DFT results

Compound & Symmetry & System & Method & Remark & ¹⁹F isotropic hfc constant [MHz] & Anisotropic ¹⁹F hyperfine constant b (A∥ = a + 2b) [MHz] & Spin-up minus spin-down electron count in the atom's Voronoi cell [electrons] \\
\hline
bixbyite In2O3 & Ia-3 & F on O's site next to a vacancy of In, charge -1, spin 1/2, on the In site with 6 O at a mean 2.19 Å, about C1 symmetry, nucleus: F with 3 In at 2.21 to 2.31 Å, part of the defect, 4.61 Å from the atom with the most spin & DD-PBE0 on HSE06 geometries & this charge is never the stable one & -0.40 & 0.71 & 0.000 \\